## Sc2CuAlO5 in P3m1
MS-B86bl results
calculated band gap Eg: 0.20 eV

## Fr4NaAg3S4 in C2/m, pressurized to 4 GPa
revTPSS results
calculated smallest direct gap: 2.241 eV